crystal, system, functional, remark, result
reaction Si3H8* → SiH3SiH2* + SiH3* on Ni-terminated δ-Ni2Si(100) (axes b < a < c) precovered with 2.9 PF3 per nm², 1.05 nm² cell, harmonic transition-state theory on r2SCAN+rVV10//rev-vdW-DF2, "the same calculation in rev-vdW-DF2 missed its lab check on clean surfaces' barriers; the layer rearranges into a higher form than its reference, and a lower one may exist; the barrier may be too low, as DFT didn't follow the whole path", "log10 of the reverse rate constant in s⁻¹ at 300 °C, per site at unit coverages -2.0; decadic logarithm of the reactive sticking coefficient at 300 °C in the absence of blocking by the layer 0.0"
"Si2H6* dissociation to 2 SiH3* on the Si termination of NbSi2(10-12), precovered with 6.5 Br per nm²", 1.53 nm² cell, harmonic transition-state theory on r2SCAN+rVV10//rev-vdW-DF2, "the same calculation in rev-vdW-DF2 missed its lab check on clean surfaces' barriers; the surface itself rearranges; the layer rearranges into a higher form than its reference, and a lower one may exist; only an estimate, as no saddle converged", "log10 of the reverse rate constant in s⁻¹ at 300 °C, per site at unit coverages -4.1; decadic logarithm of the reactive sticking coefficient at 300 °C in the absence of blocking by the layer -17.6"
reaction of adsorbed HI with adsorbed F to give adsorbed HF and adsorbed I on Ru(0001) pre-covered with 11.8 F atoms per nm², 1.02 nm² cell, harmonic transition-state theory on rev-vdW-DF2, "this method missed its lab check on clean surfaces' barriers; an adsorbed state may be short-lived; the barrier may be far too high, as the top wasn't joined to the reactant; a lower path, on which other bonds change too, may exist; no saddle, as the path falls straight to the products", "log10 of the reverse rate constant in s⁻¹ at 300 °C, per site at unit coverages -7.3"
the reaction Co(CO)2* → Co(CO)* + CO* on Co(0001), -, harmonic transition-state theory on optB88-vdW//rev-vdW-DF2, the same calculation in rev-vdW-DF2 missed its lab check on barriers; a ligand is bound by another atom than usual, "log10 of the reverse rate constant in s⁻¹ at 300 °C, per site at unit coverages 11.6"
reaction Al(CH3CH(CH2)CH3)3Cl* + Cu* → Al(CH3CH(CH2)CH3)2Cl* + Cu(CH3CH(CH2)CH3)* on Al/Cu-terminated θ-CuAl2(101), -, harmonic transition-state theory on RPBE//rev-vdW-DF2, "a bond is so stretched that an adsorbate may be little more than its pieces; only an estimate, as no saddle converged", "log10 of the reverse rate constant in s⁻¹ at 300 °C, per site at unit coverages 5.2"
surface reaction N2H4(ads) + I(ads) → NH2NH(ads) + HI(ads) on Mo(110) bearing 5.3 preadsorbed I per nm², 1.12 nm² cell, harmonic transition-state theory on optB88-vdW//rev-vdW-DF2, "the same calculation in rev-vdW-DF2 missed its lab check on clean surfaces' barriers; the barrier may be too high, as the path starts above the reactants' lowest state", "log10 of the reverse rate constant in s⁻¹ at 300 °C, per site at unit coverages 5.4"
MoBr2* dissociation to MoBr* + Br* over the hexagonal MoSi2(10-11) surface with Si termination, -, harmonic transition-state theory on rev-vdW-DF2, this method missed its lab check on barriers; the surface itself rearranges, "log10 of the reverse rate constant in s⁻¹ at 300 °C, per site at unit coverages 7.3"
SiH3CH3(ads) → SiH2CH3(ads) + H(ads) on Me-amd-precovered (1.9 nm⁻²) Ni/Si-terminated NiSi(111), "1.54 nm² cell, Me-amd: N,N'-dimethylacetamidinate", harmonic transition-state theory on rev-vdW-DF2, "this method missed its lab check on clean surfaces' barriers; the layer rearranges into a higher form than its reference, and a lower one may exist; the search may have missed a lower arrangement of the layer", "log10 of the reverse rate constant in s⁻¹ at 300 °C, per site at unit coverages 1.1"